DFT results

rhombohedral NaNCO (space group R3m, no. 160), +2% biaxial strain parallel to (0001), zero out-of-plane strain
functional: GLLB-SC
CBM effective mass: 0.68 m₀

wurtzite boron phosphide, at 2 GPa
functional: r²SCAN
CBM effective mass: 0.34 m₀
experimental value: BP (zincblende, F-43m) at ambient pressure: electron mass = 0.67 m_e (300 K)

trigonal HgBe₂S₃ (space group P3m1, no. 156)
functional: LDA
CBM effective mass: 0.23 m₀

rutile MgF2 (space group P42/mnm), at 2 GPa
functional: PBE+D3(BJ)
CBM effective mass: 0.53 m₀

zinc-blende boron arsenide
functional: GGA-PBE
CBM effective mass: 0.29 m₀

rhombohedral magnesium metasilicate (space group R3̄c, no. 167)
functional: r²SCAN
CBM effective mass: 0.39 m₀

w-boron nitride, biaxially strained by -0.8% in the (112̄0) plane
functional: GFN1-xTB (tight binding)
CBM effective mass: 0.98 m₀

rock-salt sodium bromide (space group Fm3̄m, no. 225), biaxially strained by -1% in the (110) plane
functional: SCAN
CBM effective mass: 0.33 m₀